Computed values

InGaZnO4 (amorphous, quench rate = 3 K/ps), O atom (bonded to 1 In, 2 Ga and 1 Zn; 3.24 Å from the defect) at interstitial H (charge -1; as H on metal; nearest metals Zn at 1.7 Å, Zn at 1.9 Å, In at 2.2 Å, Ga at 2.7 Å and Ga at 3.1 Å) by r²SCAN (remark: such values missed their lab check; a learned potential made the glass; usually not the lowest form at this charge; includes a lasting rearrangement of the glass) → quadrupole coupling C_Q of ¹⁷O 2.82 MHz, field-gradient asymmetry η 0.59